Computed values

formula	symmetry	system	functional	result
Th21As4O36	P-6	substitutional Y on the Th site	the study of a defect (r2SCAN, against HSE06's band edges)	ΔHf of the defect at EF = E_VBM + Eg/2 in its most favorable growth limit 0.38 eV; photon energy at the acceptor emission maximum 0.30 eV; classical capture barrier 0.03 eV
ThCu2	P6/mmm	-	r²SCAN	ρ_calc 10.36 g/cm3; E_coh 4.76 eV per atom; DOS at the Fermi level 0.61 per eV per atom
HfPtGe(112)	Pnma	-	r²SCAN	work function φ 4.49 eV
Ag2S	Cmcm	-	an optimally tuned hybrid (PBE-based, with a spin-orbit correction)	theoretical band gap indirectness (E_dir − Eg) from the optimally tuned hybrid 0.17 eV
ZnGeF6	R-3	-	r²SCAN	magnetic moment per atom 0.00 μB per atom
CsCl-type CaPd	Pm-3m	(110) surface	r2SCAN+rVV10	specific surface energy 0.93 J/m²
AcAlN2	Cmce	(010) surface	r2SCAN+rVV10	specific surface energy 1.34 J/m²
ThTeF2	P4/nmm	-	HSE06	theoretical Eg 2.60 eV
NdNiGa2(131)	Cmmm	-	RPBE	N adsorption energy (RPBE) -0.46 eV
LiNb2O4(0001)	P-3m1	-	r²SCAN	work function φ 6.96 eV
W2P3(100)	C2/m	-	RPBE	H adsorption energy (RPBE) -0.34 eV; S adsorption energy (RPBE) -0.28 eV; ΔE_H* − ΔE_S* (RPBE) -0.06 eV
Y4Sn3	I-43d	-	r²SCAN	volume per atom 28.7 Å³/atom